Computed values

Bi<sub>2</sub>O<sub>2</sub>S (bismuth oxysulfide) [Pnnm] | rSCAN | electron effective mass 0.22 m_e
layered lithium niobite, -3.6% axial strain in the [11-20] direction | GGA-PBEsol | electron effective mass 1.28 m_e
Na<sub>4</sub>SO<sub>5</sub> [I4] | EV93 | electron effective mass 0.57 m_e
Hf2GeSiO8 [I-4], +1.5% biaxial strain in the (001) plane, other dimensions held | GGA-PBEsol | electron effective mass 1.21 m_e
Cd3Hg2ZnTe6 [Cm] | GGA-PBEsol (remark: doubtful: the gap is so narrow that the bands may be inverted) | electron effective mass 0.02 m_e
Li<sub>7</sub>TaO<sub>6</sub> [R3], (10-10) plane strained biaxially by +1% | DFT-LDA (remark: doubtful: the differences between the cells may be largely numerical noise or rounding) | electron effective mass 2.27 m_e
Au<sub>2</sub>AlAsSe<sub>4</sub> [I-4] | GGA-PBEsol (remark: doubtful) | electron effective mass 0.31 m_e
SnIBr<sub>2</sub> [C2/m] | GLLB-SC | electron effective mass 1.14 m_e